Simulation summary

Task: estimate the PW91 result for fcc platinum.
Answer: electronic density of states near the Fermi level (within about 0.2 eV) 1.784 states/eV per atom and Fermi velocity averaged over the Fermi surface 4.280 10⁵ m/s